[MS-PBEl] GaAlS2Se (Cm) (remark: doubtful): CBM effective mass = 0.28 mₑ
[PBEsol+D3] MgGa2GeN4 (I-42m): CBM effective mass = 0.19 mₑ
[HSEsol] Pd2GeO6 (C2/m), sheet, 3 layers: CBM effective mass = 0.96 mₑ
[r2SCAN+rVV10+SOC] Ge2SnF8 (C2/m): CBM effective mass = 1.24 mₑ
[rVV10] GeI2 (R-3m): CBM effective mass = 0.28 mₑ
[r2SCAN] Ga3AlSb2As2 (Amm2): CBM effective mass = 0.04 mₑ
[HSE06] LiAlSe2 (I-42d): CBM effective mass = 0.39 mₑ
[PBEsol] ScInSi2O7 (Imma): CBM effective mass = 0.43 mₑ
[PBEsol] La2YLuO6 (R3): CBM effective mass = 0.55 mₑ
[rVV10] PbCdSn2S4 (Pm), two-dimensional crystal, 2L (remark: doubtful: the gap is so narrow that the bands may be inverted): CBM effective mass = 0.63 mₑ
[PBEsol] Ca2MoN3 (P-1): CBM effective mass = 0.88 mₑ
[r2SCAN+rVV10] Y2CI2 (P-3m1), sheet, 1 layer: CBM effective mass = 0.35 mₑ
[r2SCAN] CdSnSCl2 (Cmcm), two-dimensional crystal, 1L: CBM effective mass = 0.61 mₑ
[LDA] TlAlPo2 (I4/mcm) (remark: doubtful: the gap is so narrow that the bands may be inverted): CBM effective mass = 0.26 mₑ
[SCAN] CsTlK2S2 (Pmn21): CBM effective mass = 0.72 mₑ
[PBEsol] SrIn2I4 (C2/m): CBM effective mass = 0.37 mₑ
[HSE06] CsZnI3 (C2/m): CBM effective mass = 0.34 mₑ
[rVV10] Ge3As2P (C2/m), sheet, 2 layers: CBM effective mass = 0.19 mₑ
[BLYP+D3] Bi4Sb2Se9 (C2/m): CBM effective mass = 0.16 mₑ
[TM] ThTlAuS3 (Cmcm): CBM effective mass = 0.68 mₑ
[PBEsol] RbTlI2 (R3m): CBM effective mass = 0.35 mₑ
[WC] CaZnS2 (Pmmn): CBM effective mass = 0.46 mₑ
[BEEF-vdW] Tl2LiAgIBrCl2 (Pmm2): CBM effective mass = 0.70 mₑ
[HSE12s] WO2Cl2 (tungsten dioxydichloride) (Cc), two-dimensional crystal, 1L: CBM effective mass = 0.48 mₑ
[PBEsol] LaY3Hf3ZrO14 (R-3m): CBM effective mass = 0.68 mₑ
[PBEsol] Al2GaB3N6 (P31m): CBM effective mass = 0.71 mₑ
[r2SCAN+rVV10] NaCrSe2 (R3m): CBM effective mass = 0.41 mₑ
[mBEEF] Ca3PBr3 (Pm-3m): CBM effective mass = 0.48 mₑ
[r2SCAN] HfZrTi2O8 (P2): CBM effective mass = 2.30 mₑ
[r2SCAN+D3(BJ)] AsSeCl (P21/m): CBM effective mass = 0.58 mₑ
[LDA+U] CuInSe2 (copper indium selenide) (I-42m): CBM effective mass = 0.17 mₑ; vs experimental value: CuInSe2 (I-42d): electron mass = 0.09 m_e (n-type)
[r2SCAN] Na2LiCa6N3Se3 (C2/m): CBM effective mass = 0.46 mₑ